Relaxed structures from a DFT study of Cl at the Σ11 (113)[1-10] symmetric tilt grain boundary in bcc W

They can include metastable forms and reference structures, such as a clean host or a free molecule. Learned potentials proposed many of the starting structures, and made any amorphous part.

A periodic cell (ClW168), relaxed in r2SCAN with the first 21 atoms held:
169
Lattice="6.7224 7.4319 0 -6.7224 7.4319 0 0 0 27.399" pbc="T T T"
W -1.12 1.728 0.201
W -3.361 9.16 0.201
W 1.12 9.16 0.201
W -3.361 6.436 1.223
W 1.12 6.436 1.223
W 5.602 6.436 1.223
W -3.361 3.715 1.437
W 1.12 3.715 1.437
W -1.12 11.147 1.437
W 1.12 3.668 25.863
W -1.12 11.1 25.863
W 3.361 11.1 25.863
W -3.361 6.423 26.009
W 1.12 6.423 26.009
W 5.602 6.423 26.009
W -5.602 7.181 27.308
W -1.12 7.181 27.308
W 3.361 7.181 27.308
W -1.12 4.409 27.354
W 3.361 4.409 27.354
W 1.12 11.841 27.354
W -5.603 8.532 2.064
W -1.122 8.533 2.063
W 3.359 8.533 2.063
W -1.122 5.732 2.517
W 3.359 5.733 2.517
W 1.118 13.164 2.517
W -1.123 3.06 2.865
W -3.364 10.492 2.866
W 1.118 10.491 2.868
W -3.364 7.815 3.448
W 1.117 7.815 3.448
W 5.598 7.815 3.448
W -3.365 5.058 3.92
W 1.116 5.059 3.92
W -1.125 12.49 3.917
W 1.116 2.401 4.363
W -1.125 9.832 4.366
W 3.357 9.833 4.364
W -5.607 7.113 4.865
W -1.125 7.114 4.866
W 3.357 7.113 4.866
W -1.126 4.407 5.329
W 3.356 4.407 5.324
W 1.115 11.839 5.326
W -1.127 1.731 5.797
W -3.367 9.161 5.798
W 1.115 9.16 5.801
W -3.366 6.447 6.273
W 1.114 6.448 6.274
W 5.597 6.447 6.272
W -3.368 3.744 6.764
W 1.114 3.744 6.762
W -1.126 11.176 6.761
W -5.608 8.479 7.234
W -1.127 8.476 7.243
W 3.354 8.479 7.239
W -1.129 5.764 7.716
W 3.355 5.759 7.713
W 1.114 13.191 7.714
W -1.128 3.086 8.2
W -3.363 10.515 8.193
W 1.111 10.514 8.194
W -3.365 7.813 8.641
W 1.109 7.809 8.644
W 5.599 7.813 8.638
W -3.378 5.088 9.147
W 1.116 5.086 9.141
W -1.124 12.526 9.153
W 1.12 2.426 9.606
W -1.123 9.867 9.612
W 3.346 9.854 9.607
W -5.606 7.113 10.047
W 3.351 7.106 10.049
W -1.13 7.1 10.07
W -1.137 4.412 10.653
W 3.375 4.426 10.681
W 1.098 11.867 10.686
W -1.126 1.745 11.016
W -3.359 9.196 11.004
W 1.115 9.198 11.007
W -3.412 6.404 11.43
W 1.161 6.415 11.391
W 5.591 6.38 11.427
W 1.169 3.715 12.083
W -3.393 3.751 12.094
W -1.115 11.216 12.157
W -5.606 8.44 12.29
W 3.371 8.438 12.3
W -1.123 8.485 12.302
W -1.148 2.882 13.631
Cl 0.347 5.491 13.622
W -1.989 5.552 13.627
W 5.628 7.684 13.606
W -3.369 7.804 13.617
W 1.177 7.784 13.617
W -3.315 10.502 13.655
W 1.12 10.466 13.651
W 1.185 13.131 13.915
W 3.542 5.724 13.957
W -5.599 8.449 14.936
W 3.382 8.451 14.936
W -1.11 8.454 14.95
W 1.175 3.71 15.177
W -1.096 11.153 15.157
W 3.356 11.152 15.184
W -3.385 6.385 15.816
W 1.167 6.392 15.84
W 5.619 6.35 15.791
W -1.109 1.713 16.237
W -3.353 9.159 16.25
W 1.131 9.156 16.251
W -1.119 4.388 16.616
W 3.384 4.386 16.605
W 1.125 11.822 16.599
W -5.593 7.077 17.183
W -1.119 7.064 17.181
W 3.373 7.067 17.177
W 1.131 2.387 17.65
W -1.108 9.816 17.656
W 3.364 9.81 17.655
W -3.362 5.044 18.105
W 1.131 5.046 18.106
W -1.108 12.482 18.095
W -3.357 7.771 18.613
W 1.13 7.764 18.606
W 5.615 7.768 18.607
W -1.114 3.042 19.054
W -3.352 10.473 19.063
W 1.124 10.471 19.063
W -1.116 5.722 19.541
W 3.369 5.717 19.535
W 1.126 13.149 19.536
W -5.6 8.432 20.011
W -1.116 8.431 20.009
W 3.368 8.431 20.007
W 1.125 3.701 20.495
W -1.115 11.134 20.496
W 3.366 11.133 20.495
W -3.358 6.4 20.975
W 1.126 6.4 20.974
W 5.607 6.399 20.972
W -1.117 1.688 21.454
W -3.357 9.119 21.454
W 1.125 9.117 21.452
W -1.117 4.361 21.928
W 3.364 4.362 21.932
W 1.123 11.793 21.931
W -5.6 7.062 22.378
W -1.118 7.062 22.381
W 3.365 7.061 22.378
W 1.124 2.354 22.883
W -1.117 9.785 22.883
W 3.364 9.785 22.882
W -3.36 5.003 23.346
W 1.121 5.003 23.346
W -1.12 12.435 23.347
W -3.359 7.77 23.784
W 1.122 7.769 23.784
W 5.604 7.769 23.783
W -1.119 3.011 24.431
W -3.36 10.443 24.43
W 1.122 10.443 24.43
W -1.12 5.683 24.74
W 3.362 5.684 24.742
W 1.122 13.115 24.742
W -5.602 8.499 25.152
W -1.121 8.5 25.153
W 3.362 8.5 25.153

A periodic cell (ClW167), relaxed in r2SCAN with the first 21 atoms held:
168
Lattice="6.7224 7.4319 0 -6.7224 7.4319 0 0 0 27.399" pbc="T T T"
W -1.12 1.728 0.201
W -3.361 9.16 0.201
W 1.12 9.16 0.201
W -3.361 6.436 1.223
W 1.12 6.436 1.223
W 5.602 6.436 1.223
W -3.361 3.715 1.437
W 1.12 3.715 1.437
W -1.12 11.147 1.437
W 1.12 3.668 25.863
W -1.12 11.1 25.863
W 3.361 11.1 25.863
W -3.361 6.423 26.009
W 1.12 6.423 26.009
W 5.602 6.423 26.009
W -5.602 7.181 27.308
W -1.12 7.181 27.308
W 3.361 7.181 27.308
W -1.12 4.409 27.354
W 3.361 4.409 27.354
W 1.12 11.841 27.354
W -5.602 8.534 2.07
W -1.12 8.533 2.07
W 3.362 8.534 2.069
W -1.121 5.736 2.523
W 3.361 5.734 2.523
W 1.12 13.167 2.524
W -1.121 3.064 2.877
W -3.361 10.495 2.876
W 1.12 10.496 2.875
W -3.361 7.817 3.458
W 1.121 7.818 3.454
W 5.603 7.819 3.455
W -3.363 5.064 3.931
W 1.119 5.063 3.928
W -1.12 12.495 3.93
W 1.12 2.404 4.376
W -1.12 9.837 4.373
W 3.362 9.838 4.376
W -5.602 7.118 4.881
W -1.121 7.118 4.88
W 3.361 7.12 4.878
W -1.122 4.414 5.338
W 3.362 4.412 5.34
W 1.12 11.846 5.343
W -1.12 1.736 5.818
W -3.361 9.167 5.814
W 1.121 9.169 5.813
W -3.361 6.454 6.294
W 1.122 6.455 6.285
W 5.604 6.456 6.288
W -3.362 3.755 6.785
W 1.121 3.751 6.778
W -1.12 11.184 6.782
W -5.601 8.485 7.259
W -1.117 8.488 7.251
W 3.363 8.489 7.256
W -1.123 5.771 7.739
W 3.364 5.768 7.732
W 1.12 13.204 7.746
W -1.121 3.094 8.214
W -3.361 10.518 8.217
W 1.125 10.527 8.219
W -3.364 7.825 8.662
W 1.127 7.825 8.659
W 5.608 7.821 8.668
W -3.365 5.112 9.189
W 1.125 5.099 9.162
W -1.123 12.524 9.167
W 1.123 2.447 9.636
W -1.124 9.858 9.634
W 3.363 9.889 9.64
W -5.604 7.111 10.086
W -1.113 7.116 10.065
W 3.369 7.122 10.066
W -1.102 4.446 10.723
W 3.351 4.44 10.702
W 1.116 11.859 10.712
W -1.105 1.778 11.027
W 1.113 9.185 11.032
W -3.346 9.2 11.052
W 1.137 6.382 11.427
W 5.566 6.385 11.462
W -3.266 6.488 11.459
W -3.357 3.783 12.146
W -1.152 11.166 12.116
W 1.123 3.778 12.165
W -1.139 8.399 12.34
W -5.564 8.498 12.312
W 3.364 8.47 12.299
Cl -4.28 6.723 13.608
W 1.148 7.687 13.6
W 5.603 7.792 13.615
W -3.39 10.422 13.643
W 1.13 10.393 13.637
W 0.39 12.96 13.632
W -1.114 3.071 13.658
W 3.449 5.654 13.87
W -1.139 5.758 14.011
W -5.56 8.439 14.944
W -1.155 8.389 14.882
W 3.355 8.44 14.93
W 1.127 3.713 15.13
W 3.348 11.159 15.132
W -1.139 11.123 15.16
W 1.126 6.334 15.766
W -3.295 6.421 15.774
W 5.579 6.35 15.78
W -1.114 1.718 16.228
W -3.35 9.14 16.203
W 1.109 9.126 16.221
W -1.112 4.376 16.575
W 3.355 4.379 16.582
W 1.115 11.811 16.561
W -5.608 7.055 17.169
W -1.121 7.056 17.156
W 3.364 7.062 17.161
W 1.12 2.381 17.632
W -1.122 9.798 17.624
W 3.355 9.821 17.623
W -3.366 5.046 18.069
W 1.122 5.041 18.077
W -1.125 12.464 18.087
W -3.36 7.764 18.591
W 1.123 7.758 18.58
W 5.601 7.761 18.586
W -1.124 3.036 19.043
W -3.363 10.462 19.036
W 1.121 10.465 19.038
W -1.122 5.715 19.508
W 3.36 5.711 19.517
W 1.118 13.146 19.514
W -5.603 8.426 19.991
W -1.119 8.426 19.992
W 3.357 8.427 19.988
W 1.12 3.697 20.477
W -1.121 11.128 20.475
W 3.359 11.13 20.476
W -3.362 6.393 20.955
W 1.119 6.394 20.957
W 5.6 6.395 20.96
W -1.121 1.682 21.435
W -3.362 9.113 21.438
W 1.119 9.113 21.436
W -1.122 4.359 21.918
W 3.36 4.356 21.916
W 1.119 11.789 21.916
W -5.604 7.057 22.365
W -1.122 7.057 22.363
W 3.359 7.059 22.365
W 1.119 2.349 22.872
W -1.122 9.781 22.872
W 3.361 9.781 22.87
W -3.363 5.001 23.335
W 1.117 5.001 23.336
W -1.123 12.432 23.335
W -3.362 7.765 23.772
W 1.12 7.767 23.775
W 5.602 7.767 23.775
W -1.122 3.01 24.418
W -3.362 10.442 24.422
W 1.12 10.441 24.42
W -1.121 5.682 24.735
W 3.361 5.681 24.735
W 1.12 13.113 24.735
W -5.603 8.497 25.145
W -1.123 8.496 25.145
W 3.36 8.498 25.147

A periodic cell (ClW167), relaxed in r2SCAN with the first 21 atoms held:
168
Lattice="6.7224 7.4319 0 -6.7224 7.4319 0 0 0 27.399" pbc="T T T"
W -1.12 1.728 0.201
W -3.361 9.16 0.201
W 1.12 9.16 0.201
W -3.361 6.436 1.223
W 1.12 6.436 1.223
W 5.602 6.436 1.223
W -3.361 3.715 1.437
W 1.12 3.715 1.437
W -1.12 11.147 1.437
W 1.12 3.668 25.863
W -1.12 11.1 25.863
W 3.361 11.1 25.863
W -3.361 6.423 26.009
W 1.12 6.423 26.009
W 5.602 6.423 26.009
W -5.602 7.181 27.308
W -1.12 7.181 27.308
W 3.361 7.181 27.308
W -1.12 4.409 27.354
W 3.361 4.409 27.354
W 1.12 11.841 27.354
W -5.601 8.534 2.071
W -1.12 8.535 2.067
W 3.361 8.535 2.068
W -1.12 5.735 2.525
W 3.361 5.735 2.525
W 1.12 13.168 2.524
W -1.121 3.065 2.873
W -3.36 10.497 2.875
W 1.12 10.497 2.877
W -3.361 7.82 3.457
W 1.121 7.821 3.454
W 5.603 7.82 3.458
W -3.36 5.067 3.928
W 1.12 5.067 3.933
W -1.12 12.5 3.929
W 1.121 2.409 4.372
W -1.12 9.84 4.374
W 3.361 9.84 4.373
W -5.601 7.121 4.88
W -1.12 7.125 4.877
W 3.362 7.124 4.878
W -1.119 4.418 5.345
W 3.359 4.419 5.344
W 1.12 11.851 5.338
W -1.116 1.739 5.813
W -3.364 9.173 5.815
W 1.121 9.171 5.82
W -3.358 6.457 6.29
W 1.121 6.467 6.284
W 5.597 6.457 6.291
W -3.361 3.758 6.774
W 1.12 3.764 6.789
W -1.119 11.191 6.774
W -5.604 8.495 7.25
W -1.119 8.492 7.252
W 3.357 8.494 7.252
W -1.112 5.783 7.734
W 3.357 5.782 7.743
W 1.119 13.211 7.736
W -1.125 3.093 8.217
W -3.353 10.526 8.211
W 1.12 10.537 8.208
W -3.342 7.826 8.665
W 1.125 7.826 8.686
W 5.581 7.823 8.671
W -3.366 5.105 9.167
W 1.139 5.112 9.161
W -1.121 12.538 9.172
W 1.128 2.441 9.622
W -1.116 9.9 9.63
W 3.355 9.886 9.63
W -5.604 7.125 10.062
W -1.087 7.131 10.063
W 3.313 7.114 10.088
W -1.142 4.398 10.635
W 3.351 4.449 10.693
W 1.118 11.885 10.729
W -1.121 1.763 11.03
W -3.37 9.203 11.01
W 1.118 9.233 11.032
W -3.372 6.408 11.436
W 5.581 6.402 11.439
W 1.178 3.698 12.097
Cl 0.191 5.959 12.115
W -3.364 3.811 12.174
W -1.121 11.239 12.176
W -5.603 8.458 12.312
W 3.385 8.505 12.283
W -1.179 8.572 12.29
W 1.136 7.692 13.496
W -3.379 7.729 13.599
W 5.609 7.701 13.611
W -1.142 3 13.683
W 1.137 10.434 13.665
W -3.365 10.489 13.651
W 1.139 13.14 13.936
W 3.44 5.722 14.013
W -1.223 5.692 14.175
W -5.604 8.428 14.935
W -1.101 8.414 14.907
W 3.333 8.403 14.899
W 1.123 3.721 15.128
W -1.112 11.131 15.144
W 3.346 11.121 15.159
W 1.132 6.344 15.725
W -3.375 6.331 15.759
W 5.603 6.327 15.765
W -1.123 1.693 16.228
W -3.359 9.129 16.223
W 1.119 9.114 16.217
W -1.123 4.364 16.596
W 3.362 4.363 16.583
W 1.117 11.793 16.583
W -5.605 7.049 17.165
W 3.361 7.044 17.154
W -1.122 7.05 17.159
W 1.116 2.372 17.632
W -1.117 9.791 17.626
W 3.358 9.79 17.627
W -3.366 5.025 18.082
W 1.121 5.034 18.064
W -1.12 12.456 18.076
W -3.363 7.745 18.579
W 1.119 7.743 18.573
W 5.601 7.742 18.581
W -1.121 3.018 19.047
W -3.362 10.453 19.039
W 1.118 10.45 19.041
W -1.121 5.7 19.515
W 3.361 5.701 19.515
W 1.118 13.131 19.519
W -5.602 8.414 19.992
W -1.121 8.414 19.991
W 3.359 8.412 19.991
W 1.12 3.687 20.48
W -1.121 11.116 20.478
W 3.36 11.116 20.48
W -3.361 6.384 20.957
W 1.12 6.382 20.955
W 5.601 6.383 20.957
W -1.121 1.67 21.436
W -3.361 9.103 21.437
W 1.121 9.101 21.435
W -1.121 4.349 21.919
W 3.361 4.349 21.917
W 1.12 11.779 21.918
W -1.121 7.05 22.366
W -5.602 7.05 22.367
W 3.361 7.05 22.366
W 1.121 2.344 22.871
W -1.12 9.774 22.872
W 3.362 9.774 22.872
W -3.363 4.995 23.337
W 1.119 4.995 23.337
W -1.122 12.426 23.337
W -3.361 7.76 23.772
W 1.12 7.76 23.772
W 5.602 7.76 23.773
W -1.121 3.005 24.423
W -3.362 10.437 24.423
W 1.12 10.437 24.422
W -1.12 5.679 24.735
W 3.361 5.678 24.735
W 1.12 13.11 24.735
W -5.604 8.494 25.145
W -1.122 8.495 25.146
W 3.36 8.495 25.146

A periodic cell (ClW168), relaxed in r2SCAN with the first 21 atoms held:
169
Lattice="6.7224 7.4319 0 -6.7224 7.4319 0 0 0 27.399" pbc="T T T"
W -1.12 1.728 0.201
W -3.361 9.16 0.201
W 1.12 9.16 0.201
W -3.361 6.436 1.223
W 1.12 6.436 1.223
W 5.602 6.436 1.223
W -3.361 3.715 1.437
W 1.12 3.715 1.437
W -1.12 11.147 1.437
W 1.12 3.668 25.863
W -1.12 11.1 25.863
W 3.361 11.1 25.863
W -3.361 6.423 26.009
W 1.12 6.423 26.009
W 5.602 6.423 26.009
W -5.602 7.181 27.308
W -1.12 7.181 27.308
W 3.361 7.181 27.308
W -1.12 4.409 27.354
W 3.361 4.409 27.354
W 1.12 11.841 27.354
W -5.595 8.533 2.059
W -1.114 8.534 2.06
W 3.367 8.533 2.059
W -1.117 5.732 2.512
W 3.365 5.731 2.513
W 1.124 13.163 2.513
W -1.115 3.058 2.861
W -3.354 10.492 2.862
W 1.127 10.491 2.863
W -3.353 7.816 3.443
W 1.13 7.817 3.443
W 5.611 7.815 3.443
W -3.353 5.058 3.914
W 1.13 5.059 3.913
W -1.11 12.49 3.914
W 1.132 2.399 4.357
W -1.109 9.833 4.359
W 3.372 9.832 4.357
W -5.589 7.112 4.859
W -1.108 7.115 4.857
W 3.375 7.114 4.859
W -1.108 4.406 5.313
W 3.376 4.405 5.319
W 1.132 11.839 5.32
W -1.103 1.726 5.789
W -3.346 9.16 5.792
W 1.135 9.161 5.792
W -3.347 6.445 6.264
W 1.137 6.449 6.26
W 5.618 6.445 6.265
W 1.142 3.742 6.748
W -3.348 3.742 6.752
W -1.102 11.175 6.758
W -5.582 8.472 7.228
W -1.1 8.482 7.225
W 3.381 8.478 7.227
W -1.1 5.762 7.689
W 3.389 5.761 7.703
W 1.136 13.192 7.712
W -1.101 3.07 8.162
W -3.334 10.509 8.191
W 1.14 10.517 8.193
W -3.34 7.812 8.632
W 1.148 7.825 8.626
W 5.627 7.809 8.637
W -3.355 5.094 9.137
W 1.158 5.088 9.104
W -1.095 12.527 9.149
W 1.149 2.415 9.6
W -1.094 9.871 9.616
W 3.384 9.872 9.606
W -1.107 7.142 10.006
W 3.408 7.119 10.033
W -5.578 7.096 10.052
W -1.13 4.411 10.536
W 3.403 4.417 10.681
W 1.132 11.856 10.714
W -1.106 1.746 11.015
W -3.319 9.159 11.005
W 1.14 9.209 11.015
W 1.232 6.455 11.348
W -3.354 6.378 11.419
W 5.619 6.366 11.438
W 1.278 3.608 12.056
W -3.396 3.773 12.169
W -1.107 11.189 12.165
W -5.595 8.395 12.305
W -1.111 8.431 12.303
W 3.38 8.454 12.288
Cl -0.303 5.198 12.553
W -3.377 7.707 13.607
W 1.134 7.746 13.622
W 5.586 7.696 13.612
W -1.16 2.98 13.737
W -3.353 10.451 13.672
W 1.12 10.461 13.674
W 1.105 13.147 13.95
W 3.326 5.709 13.962
W -1.312 5.787 14.488
W -5.619 8.448 14.939
W 3.331 8.448 14.929
W -1.14 8.48 14.951
W 1.115 3.722 15.196
W 3.315 11.146 15.2
W -1.131 11.172 15.16
W -3.446 6.381 15.842
W 1.111 6.365 15.806
W 5.575 6.356 15.785
W -1.146 1.715 16.24
W 1.093 9.149 16.264
W -3.386 9.153 16.252
W 3.345 4.39 16.602
W 1.087 11.818 16.613
W -1.151 4.381 16.693
W -5.643 7.079 17.194
W -1.152 7.091 17.235
W 3.339 7.069 17.181
W 1.098 2.391 17.658
W -1.142 9.822 17.662
W 3.337 9.812 17.661
W -3.397 5.047 18.133
W 1.103 5.053 18.118
W -1.146 12.484 18.097
W -3.39 7.772 18.618
W 1.101 7.768 18.613
W 5.578 7.765 18.607
W -1.14 3.03 19.081
W -3.381 10.474 19.065
W 1.096 10.473 19.072
W 3.345 5.721 19.541
W 1.094 13.152 19.547
W -1.14 5.722 19.557
W -5.623 8.433 20.02
W -1.14 8.438 20.029
W 3.34 8.43 20.017
W 1.106 3.703 20.507
W -1.138 11.136 20.502
W 3.342 11.132 20.51
W -3.379 6.402 20.985
W 1.105 6.4 20.983
W 5.584 6.4 20.978
W -1.136 1.686 21.46
W -3.376 9.12 21.46
W 1.106 9.118 21.46
W -1.134 4.361 21.943
W 3.348 4.363 21.936
W 1.106 11.794 21.939
W -5.616 7.064 22.386
W -1.133 7.064 22.389
W 3.35 7.064 22.385
W 1.11 2.355 22.89
W -1.132 9.788 22.891
W 3.35 9.785 22.89
W -3.373 5.004 23.353
W 1.111 5.004 23.352
W -1.132 12.436 23.351
W -3.37 7.772 23.788
W 1.112 7.771 23.788
W 5.594 7.77 23.788
W -1.126 3.01 24.433
W -3.367 10.444 24.433
W 1.114 10.443 24.433
W -1.124 5.684 24.745
W 3.357 5.683 24.744
W 1.116 13.115 24.745
W -5.609 8.5 25.156
W -1.127 8.501 25.157
W 3.354 8.5 25.157

A periodic cell (ClW167), relaxed in r2SCAN with the first 21 atoms held:
168
Lattice="6.7224 7.4319 0 -6.7224 7.4319 0 0 0 27.399" pbc="T T T"
W -1.12 1.728 0.201
W -3.361 9.16 0.201
W 1.12 9.16 0.201
W -3.361 6.436 1.223
W 1.12 6.436 1.223
W 5.602 6.436 1.223
W -3.361 3.715 1.437
W 1.12 3.715 1.437
W -1.12 11.147 1.437
W 1.12 3.668 25.863
W -1.12 11.1 25.863
W 3.361 11.1 25.863
W -3.361 6.423 26.009
W 1.12 6.423 26.009
W 5.602 6.423 26.009
W -5.602 7.181 27.308
W -1.12 7.181 27.308
W 3.361 7.181 27.308
W -1.12 4.409 27.354
W 3.361 4.409 27.354
W 1.12 11.841 27.354
W -5.601 8.525 2.07
W -1.119 8.525 2.07
W 3.362 8.525 2.07
W -1.121 5.725 2.524
W 3.362 5.726 2.523
W 1.12 13.157 2.524
W -1.12 3.049 2.871
W -3.361 10.481 2.871
W 1.121 10.481 2.871
W -3.361 7.8 3.458
W 1.121 7.8 3.459
W 5.603 7.801 3.459
W -3.361 5.044 3.927
W 1.12 5.045 3.927
W -1.12 12.477 3.927
W 1.121 2.384 4.374
W -1.12 9.815 4.373
W 3.362 9.815 4.373
W -5.601 7.094 4.875
W -1.119 7.093 4.875
W 3.362 7.094 4.876
W -1.12 4.386 5.338
W 3.362 4.386 5.336
W 1.121 11.817 5.338
W -1.12 1.704 5.815
W -3.36 9.135 5.815
W 1.121 9.135 5.816
W -3.359 6.42 6.292
W 1.122 6.419 6.294
W 5.603 6.421 6.291
W -3.359 3.717 6.775
W 1.121 3.719 6.774
W -1.118 11.148 6.774
W -5.601 8.449 7.254
W -1.117 8.446 7.256
W 3.363 8.448 7.255
W -1.119 5.733 7.735
W 3.363 5.732 7.736
W 1.124 13.163 7.731
W -1.118 3.051 8.214
W -3.358 10.479 8.206
W 1.125 10.479 8.212
W -3.36 7.77 8.673
W 1.123 7.77 8.68
W 5.605 7.773 8.675
W -3.36 5.051 9.175
W 1.122 5.061 9.186
W -1.114 12.483 9.168
W 1.127 2.396 9.62
W -1.114 9.814 9.625
W 3.361 9.816 9.627
W -5.598 7.073 10.083
W -1.12 7.069 10.095
W 3.365 7.074 10.089
W -1.119 4.385 10.671
W 3.366 4.385 10.656
W 1.127 11.814 10.671
W -1.119 1.715 11.028
W -3.357 9.142 11.022
W 1.125 9.13 11.034
W -3.361 6.345 11.485
W 5.618 6.349 11.489
W 1.109 6.36 11.524
W 1.122 3.735 12.124
W -1.101 11.134 12.091
W 3.357 11.144 12.106
W -5.598 8.443 12.316
W 3.345 8.429 12.344
W -1.092 8.419 12.351
W 3.469 5.705 13.069
W -1.2 5.732 13.238
W 1.105 13.148 13.303
W -1.111 3.063 13.601
W -3.366 7.706 13.641
W -3.335 10.441 13.57
W 1.109 10.439 13.588
W 5.622 7.734 13.653
W 1.106 7.692 13.753
W -5.6 8.451 14.94
W -1.142 8.496 14.969
W 3.421 8.561 14.962
W -3.36 3.796 15.074
Cl 2.056 5.952 15.13
W -1.115 11.234 15.076
W 1.065 3.691 15.16
W -3.34 6.39 15.811
W 5.612 6.397 15.813
W -1.111 1.758 16.241
W -3.359 9.182 16.221
W 1.123 9.22 16.22
W 1.124 11.868 16.524
W -1.109 4.429 16.561
W 3.381 4.38 16.62
W -5.601 7.105 17.185
W -1.072 7.093 17.159
W 3.324 7.107 17.184
W 1.114 2.418 17.634
W -1.111 9.865 17.622
W 3.359 9.877 17.623
W -3.362 5.083 18.077
W 1.101 5.086 18.093
W -1.116 12.514 18.082
W -3.34 7.798 18.583
W 1.116 7.799 18.569
W 5.583 7.801 18.59
W -1.128 3.067 19.043
W -3.357 10.498 19.036
W 1.122 10.511 19.045
W -1.118 5.753 19.508
W 3.352 5.753 19.518
W 1.12 13.182 19.513
W -5.6 8.464 19.997
W -1.117 8.464 19.995
W 3.359 8.461 19.995
W -3.363 3.729 20.479
W 1.119 3.734 20.467
W -1.121 11.16 20.48
W -3.357 6.423 20.957
W 1.119 6.432 20.966
W 5.599 6.422 20.958
W -1.117 1.71 21.438
W -3.366 9.141 21.44
W 1.119 9.14 21.432
W -1.119 4.384 21.911
W 3.359 4.383 21.91
W 1.12 11.816 21.917
W -5.603 7.079 22.363
W -1.122 7.082 22.364
W 3.36 7.085 22.365
W 1.12 2.372 22.874
W -1.12 9.803 22.874
W 3.361 9.802 22.873
W -3.363 5.02 23.335
W 1.119 5.019 23.331
W -1.123 12.451 23.335
W -3.361 7.782 23.775
W 1.12 7.784 23.78
W 5.602 7.782 23.776
W -1.122 3.022 24.42
W -3.362 10.454 24.422
W 1.119 10.453 24.417
W -1.12 5.69 24.733
W 3.361 5.69 24.732
W 1.121 13.123 24.734
W -5.603 8.503 25.145
W -1.121 8.504 25.147
W 3.36 8.505 25.149

A periodic cell (ClW168), relaxed in r2SCAN with the first 21 atoms held:
169
Lattice="6.7224 7.4319 0 -6.7224 7.4319 0 0 0 27.399" pbc="T T T"
W -1.12 1.728 0.201
W -3.361 9.16 0.201
W 1.12 9.16 0.201
W -3.361 6.436 1.223
W 1.12 6.436 1.223
W 5.602 6.436 1.223
W -3.361 3.715 1.437
W 1.12 3.715 1.437
W -1.12 11.147 1.437
W 1.12 3.668 25.863
W -1.12 11.1 25.863
W 3.361 11.1 25.863
W -3.361 6.423 26.009
W 1.12 6.423 26.009
W 5.602 6.423 26.009
W -5.602 7.181 27.308
W -1.12 7.181 27.308
W 3.361 7.181 27.308
W -1.12 4.409 27.354
W 3.361 4.409 27.354
W 1.12 11.841 27.354
W -5.606 8.53 2.06
W -1.124 8.532 2.059
W 3.356 8.531 2.06
W -1.125 5.73 2.514
W 3.357 5.73 2.514
W 1.116 13.161 2.514
W -1.126 3.054 2.86
W -3.367 10.487 2.861
W 1.115 10.488 2.862
W -3.369 7.81 3.445
W 1.113 7.81 3.445
W 5.594 7.809 3.445
W -3.371 5.053 3.912
W 1.112 5.054 3.913
W -1.13 12.486 3.914
W 1.11 2.394 4.357
W -1.131 9.827 4.356
W 3.35 9.825 4.357
W -5.614 7.107 4.857
W -1.131 7.107 4.854
W 3.351 7.107 4.859
W -1.133 4.398 5.313
W 3.349 4.4 5.321
W 1.106 11.832 5.318
W -1.135 1.718 5.793
W -3.376 9.153 5.792
W 1.106 9.15 5.793
W -3.377 6.438 6.266
W 1.107 6.437 6.268
W 5.586 6.437 6.272
W 1.107 3.735 6.748
W 3.343 11.164 6.745
W -1.137 11.168 6.753
W -5.621 8.466 7.228
W -1.138 8.472 7.219
W 3.342 8.463 7.231
W -1.139 5.754 7.695
W 3.346 5.753 7.711
W 1.096 13.183 7.705
W -1.138 3.059 8.172
W -3.378 10.503 8.188
W 1.099 10.502 8.182
W -3.388 7.8 8.638
W 1.102 7.796 8.643
W 5.58 7.792 8.649
W -3.395 5.074 9.12
W 1.105 5.079 9.134
W -1.143 12.511 9.154
W 1.099 2.415 9.596
W -1.141 9.847 9.592
W 3.339 9.837 9.593
W -1.15 7.116 10.016
W -5.641 7.103 10.056
W 3.341 7.093 10.069
W -1.15 4.403 10.56
W 1.089 11.84 10.643
W 3.346 4.412 10.653
W -1.144 1.733 11.013
W -3.384 9.172 10.999
W 1.096 9.167 10.988
W -3.444 6.398 11.41
W 1.111 6.383 11.446
W 5.577 6.373 11.466
W 1.117 3.736 12.056
W -1.13 11.188 12.093
W 3.317 11.161 12.055
W -5.618 8.463 12.313
W -1.139 8.497 12.302
W 3.333 8.463 12.323
W -1.304 5.808 12.761
W 3.325 5.719 13.288
W 1.106 13.152 13.305
W -1.159 2.991 13.519
W -3.379 7.712 13.646
W 1.136 7.75 13.632
W 5.588 7.701 13.639
W -3.353 10.457 13.582
W 1.121 10.466 13.579
Cl -0.317 5.181 14.698
W -5.594 8.39 14.946
W -1.109 8.421 14.949
W 3.382 8.447 14.966
W -3.396 3.761 15.084
W -1.105 11.179 15.087
W 1.28 3.602 15.199
W -3.352 6.367 15.83
W 5.621 6.355 15.812
W 1.232 6.44 15.901
W -1.105 1.732 16.238
W -3.319 9.145 16.247
W 1.141 9.195 16.237
W 1.132 11.84 16.541
W 3.406 4.399 16.575
W -1.13 4.393 16.717
W -5.577 7.076 17.195
W -1.107 7.121 17.242
W 3.408 7.098 17.215
W -1.093 9.85 17.638
W 3.385 9.851 17.65
W 1.149 2.395 17.654
W -3.354 5.071 18.113
W 1.159 5.065 18.146
W -1.094 12.504 18.101
W -3.339 7.788 18.623
W 1.149 7.799 18.629
W 5.628 7.784 18.618
W -1.1 3.044 19.091
W -3.333 10.483 19.063
W 1.141 10.491 19.061
W 3.39 5.732 19.547
W 1.137 13.163 19.539
W -1.1 5.733 19.562
W -5.581 8.443 20.02
W 3.382 8.448 20.021
W -1.099 8.452 20.023
W -3.347 3.713 20.503
W 1.143 3.713 20.507
W -1.101 11.146 20.496
W -3.346 6.411 20.986
W 1.139 6.415 20.99
W 5.62 6.411 20.985
W -1.102 1.696 21.464
W -3.344 9.13 21.461
W 1.137 9.132 21.461
W -1.106 4.371 21.942
W 3.378 4.37 21.937
W 1.134 11.804 21.936
W -5.588 7.071 22.384
W -1.107 7.074 22.386
W 3.376 7.073 22.384
W 1.134 2.362 22.891
W -1.107 9.796 22.889
W 3.374 9.795 22.89
W -1.11 12.443 23.35
W -3.352 5.011 23.35
W 1.131 5.012 23.351
W -3.351 7.78 23.791
W 1.131 7.781 23.791
W 5.612 7.779 23.791
W -1.115 3.016 24.433
W -3.354 10.449 24.432
W 1.128 10.449 24.43
W -1.116 5.687 24.747
W 3.367 5.687 24.745
W 1.126 13.119 24.745
W -5.595 8.503 25.157
W -1.114 8.504 25.157
W 3.367 8.503 25.157
